Simulation summary

With HISS, we obtain for Sr₂Si₃Al (#187) (on the lattice of Sr2Ga3Al) (remark: doubtful) a density of states N(E) averaged over approximately EF ± 0.2 eV of 0.405 states/eV per atom. Calculations on Sn₃Ge₂C (#119) (+2% uniaxial strain along [001], other dimensions held) with HSE06 yield a lowest Γ-point phonon frequency excluding acoustic modes (imaginary reported as negative) of 54.33 cm⁻¹.